Task: estimate the r2SCAN+D3(BJ) result for C₃₀H₃₆Br₂N₂O₄ in P1̄ (at 0.5 GPa).
Answer: minimum optical phonon frequency ω_min at the Γ point (imaginary modes negative) 32.22 cm⁻¹

Task: estimate the HSE result for Pt₃PdSi₄ in P1̄.
Answer: density of states within about 0.4 eV of the Fermi energy 0.200 states/eV per atom